Task: estimate the GGA-PBEsol result for Ti3CN2 (No. 71).
Answer: density of states within about 0.2 eV of the Fermi energy 0.364 states/eV per atom

Q: What does r²SCAN give for Tb2BiO2 (No. 139)?
A: The density of states within about 0.2 eV of the Fermi energy is 0.545 states/eV per atom, the DOS spin polarization near E_F is -77.83 % and the largest atomic spin magnetic moment is 5.798 Bohr magnetons.

Task: estimate the r2SCAN+D3(BJ) result for GeGa2Te4 (R-3m) (on the lattice of GeSc2Te4).
Answer: density of states within about 0.2 eV of the Fermi energy 0.522 states/eV per atom

Task: estimate the LDA result for Si9C (Imm2).
Answer: density of states within about 0.2 eV of the Fermi energy 0.039 states/eV per atom

Q: What does LDA give for MoCrSe6 (No. 6) (at 1.5 GPa) (remark: doubtful)?
A: The density of states within about 0.2 eV of the Fermi energy is 0.328 states/eV per atom.

Q: What does r²SCAN give for tetragonal BaFe2As2 (I4/mmm)?
A: The density of states within about 0.2 eV of the Fermi energy is 0.619 states/eV per atom.

Task: estimate the r²SCAN result for YPt2InSb (No. 129).
Answer: density of states within about 0.2 eV of the Fermi energy 0.509 states/eV per atom

Task: estimate the GGA-PBEsol result for Mo3Fe3Al2 (No. 166).
Answer: density of states within about 0.2 eV of the Fermi energy 0.698 states/eV per atom, DOS spin polarization near E_F 8.09 % and largest atomic spin magnetic moment 1.948 Bohr magnetons

Task: estimate the r²SCAN result for MgLiSn (No. 216).
Answer: density of states within about 0.2 eV of the Fermi energy 0.401 states/eV per atom, mean Fermi velocity ⟨v_F⟩ 8.696 10⁵ m/s, Voigt–Reuss–Hill shear modulus 14.89 GPa, aggregate Young's modulus Y (VRH) 39.42 GPa, elastic stiffness constant C11 53.80 GPa and elastic stiffness constant C12 28.90 GPa

Q: What does r²SCAN give for Pt2GeSi (No. 31)?
A: The density of states within about 0.2 eV of the Fermi energy is 0.229 states/eV per atom.

Q: What does TPSS give for K2SnWO6 (No. 123)?
A: The density of states within about 0.2 eV of the Fermi energy is 0.087 states/eV per atom.

Q: What does revPBE give for Pt6HfSi2 (P-6) (at 9 GPa)?
A: The density of states within about 0.2 eV of the Fermi energy is 0.186 states/eV per atom.

Q: What does PBE+SOC give for W2GeSi3 (No. 38) (biaxially strained by -1.5% in the (100) plane)?
A: The density of states within about 0.2 eV of the Fermi energy is 0.094 states/eV per atom.

Task: estimate the GGA-PBE result for B2 HfRu.
Answer: density of states within about 0.2 eV of the Fermi energy 0.228 states/eV per atom and mean Fermi velocity ⟨v_F⟩ 7.271 10⁵ m/s

Q: What does GGA-PBE give for a two-dimensional structure of TiMoTe4?
A: The density of states within about 0.2 eV of the Fermi energy is 0.681 states/eV per atom.

Q: What does GGA-PBEsol give for HfTa (No. 123)?
A: The density of states within about 0.2 eV of the Fermi energy is 1.405 states/eV per atom.

Q: What does r²SCAN give for δ-WN (biaxially strained by +1% in the (0001) plane) (remark: doubtful: the k-mesh, or the interpolation on it, may be too coarse)?
A: The density of states within about 0.2 eV of the Fermi energy is 0.492 states/eV per atom.

Q: What does RPBE give for In2Mn2N3Cl3 (No. 187)?
A: The density of states within about 0.2 eV of the Fermi energy is 0.167 states/eV per atom, the DOS spin polarization near E_F is 65.15 % and the largest atomic spin magnetic moment is 4.042 Bohr magnetons.

Q: What does GGA-PBE give for CuO (No. 131)?
A: The density of states within about 0.2 eV of the Fermi energy is 0.565 states/eV per atom and the mean Fermi velocity ⟨v_F⟩ is 2.917 10⁵ m/s.

Task: estimate the rev-vdW-DF2 result for Pt3Se4S2 (No. 146) (remark: doubtful).
Answer: density of states within about 0.2 eV of the Fermi energy 0.160 states/eV per atom

Q: What does GGA-PBEsol give for PbZn4Se5 (No. 139) (keeping the PbSn4Se5 lattice) (remark: doubtful)?
A: The density of states within about 0.2 eV of the Fermi energy is 0.251 states/eV per atom.

Q: What does LDA give for Sn3Pb2Si (No. 8)?
A: The density of states within about 0.2 eV of the Fermi energy is 0.163 states/eV per atom.

Q: What does GGA-PBEsol give for SrNbO3 (No. 221) (keeping the SrTiO3 lattice) (remark: doubtful)?
A: The density of states within about 0.2 eV of the Fermi energy is 0.208 states/eV per atom.

Q: What does LAK give for AgCuIn2 (No. 25)?
A: The density of states within about 0.2 eV of the Fermi energy is 0.253 states/eV per atom and the mean Fermi velocity ⟨v_F⟩ is 10.19 10⁵ m/s.